First-principles data

Within hybrid DFT (HSE06), (V_O + S) near the interface of β-Ga2O3(-201) with overlying amorphous Al2O3 (depth in a-Al2O3 = 1.1 Å, relative to interface 1) (remark: one site in one model; a metastable level; the glass itself may hold the carrier; the passivant doesn't stay bonded at the defect; includes a wider rearrangement of the stack; this method missed its lab check) is found to have a (+5/+4) charge transition level above the VBM of β-Ga2O3 of 0.98 eV.